Simulation summary

According to MS2, tetragonal Bi1 Li3 S4 (I4/mmm, tetragonal) has a DOS near EF (about ±0.2 eV) of 0.633 states/eV per atom. According to DFT (LDA), Ba2MgSeO6 (Fm-3m) has a lowest optical phonon frequency at Γ (imaginary shown as negative) of 142.3 cm⁻¹. According to DFT-PBEsol, Mg2Ga (Pnma) has a calculated band gap of 0.00 eV. According to PBEsol+DMFT, tetragonal Al3 Co6 Hf2 Mo1 (P4/mmm, tetragonal) (constrained to the Ti₂MoCo₆Al₃ lattice) has a largest lasting magnetic moment of any d shell in the paramagnetic regime of 0.330 μ_B, a largest unscreened (instantaneous) d-shell local moment of 1.771 μ_B and a mass enhancement m*/m of 1.430. According to DFT-HSE06, cubic Fe1 Nb1 O6 Pb2 (Fm-3m, cubic) (remark: not the ground state) has a lattice parameter a of 7.978 Å, a density of 8.623 g/cc, a nearest-neighbor distance averaged over all atoms of 2.148 Å, a shortest Fe nearest-neighbour distance of 2.015 Å and a longest Fe bond length in the first coordination shell of 2.015 Å. As measured, PbNb0.5Fe0.5O3 (alloy, rhombohedral perovskite, R3m) has a density of 8.47 g/cm³ (ceramic, 298 K, X-ray density, X-ray diffraction). According to DFT-PBEsol, Sc8SnGe3N2 (Amm2) has a calculated band gap of 0.00 eV. At the DFT-r2SCAN level, cubic Hg3 S4 Sn1 (Pm-3m, cubic) shows an enthalpy of formation of -0.23 eV per atom. According to DFT-r2SCAN, IrAsTe (Pca21) (-0.75% uniaxial strain along [010]) has an atomic volume of 19.8 Å³/atom.